First-principles data

r2SCAN, from the optical spectrum predicts that Ti$_{2}$IrB$_{2}$ (titanium iridium boride) (Cmmm, No. 65) (wavelength: 633, thickness: 10) has a free-carrier plasma frequency ω$_{p}$ of 5.13 eV.
r2SCAN, from the optical spectrum predicts that Sr2Os3B5 (C2) has a free-carrier plasma frequency ω$_{p}$ of 2.64 eV.
r2SCAN, from the optical spectrum gives SrRu2P2 (I4/mmm) (wavelength: 633, thickness: 10) a free-carrier plasma frequency ω$_{p}$ of 3.80 eV.
PBEsol, from the optical spectrum predicts that YB$_{5}$C (P4mm, No. 99) (wavelength: 633, thickness: 10) has a free-carrier plasma frequency ω$_{p}$ of 5.89 eV.
r2SCAN, from the optical spectrum gives SrIn7 (P4/mmm) a free-carrier plasma frequency ω$_{p}$ of 6.37 eV.
r2SCAN, from the optical spectrum predicts that ordered Mg$_{1.5}$Cd$_{1.5}$Ag$_{6}$Al (R3, No. 146) has a free-carrier plasma frequency ω$_{p}$ of 4.31 eV.
r2SCAN+rVV10, from the optical spectrum predicts that TiTaO$_{4}$ (titanium tantalum oxide) (Cmmm, No. 65) has a free-carrier plasma frequency ω$_{p}$ of 3.06 eV.
r2SCAN, from the optical spectrum predicts that Bi$_{4}$SiTe$_{5}$ (I4/m, No. 87) has a free-carrier plasma frequency ω$_{p}$ of 7.50 eV.
PBEsol, from the optical spectrum gives LaAuSb$_{2}$ (lanthanum gold antimonide) (P4/nmm, No. 129) (wavelength: 633, thickness: 10) a free-carrier plasma frequency ω$_{p}$ of 4.37 eV.
r2SCAN, from the optical spectrum gives Nb$_{3}$CP (Cmcm, No. 63) a free-carrier plasma frequency ω$_{p}$ of 4.50 eV.
r2SCAN, from the optical spectrum predicts that the Ca-Au compound Ca$_{5}$Au$_{3}$ (I4/mcm, No. 140) has a free-carrier plasma frequency ω$_{p}$ of 3.03 eV.
r2SCAN, from the optical spectrum predicts that CuIr2Te4 (P2/m) has a free-carrier plasma frequency ω$_{p}$ of 3.43 eV.